AcCo₂Ni₃ intermetallic in Pmma
functional: DFT-r2SCAN
net magnetic moment μ: 0.73 μB per atom

lutetium nickel oxide (Lu₂NiO₅) in P4₂/mbc
functional: r²SCAN+U
net magnetic moment μ: 0.00 μB per atom

rhenium palladium phosphide (RePdP₂) in P3̄m1
functional: r²SCAN+rVV10
net magnetic moment μ: 0.00 μB per atom

C2 Ge3 Ni2 O12 in C2/m
functional: DFT-HSE06
net magnetic moment μ: 0.00 μB per atom

zinc indium nitride (Zn₃InN₃) in P6₃/mmc
functional: DFT-r2SCAN
net magnetic moment μ: 0.00 μB per atom

Sn2Ge2Sb5 in P6/mmm
functional: r²SCAN+rVV10
net magnetic moment μ: 0.00 μB per atom

tin vanadium oxide (Sn₂VO₆) in C2/m
functional: r²SCAN+U+rVV10
remark: the magnetic order is undecided
net magnetic moment μ: 0.11 μB per atom

titanium germanide (TiGe₅) in I4/mcm
functional: DFT-r2SCAN
net magnetic moment μ: 0.00 μB per atom